First-principles data

| Formula | Space group | System | Theory | Result |
|---|---|---|---|---|
| tetragonal ReLa₂O₅ | I4/m | (211) face | r2SCAN+rVV10 | surface energy γ 1.2 J m-2 |
| cubic Cu₄ScTh | F4̄3m | - | r2SCAN meta-GGA | volume 16 Å^3/atom |